Within r2SCAN ΔSCF on r2SCAN+rVV10 geometries, a surface Hf atom (bonded to 6 O and H; 1.4 Å below the adsorbate-free surface's top heavy atom) beside intact adsorbed SiH2(NHtBu)2 on clean m-HfO2(-111) (areal coverage of 0.76 per square nanometer) (remark: its lab check passed, but had no case like this; its calibration, in a metal, may not carry over; at best metastable, as a reacted form is lower; less sure for a transition metal in a compound) is found to have a Hf 4f7/2 BE (vs. E_vac of the adsorbate-free surface, one-point calibration to experiment) of 21.61 eV.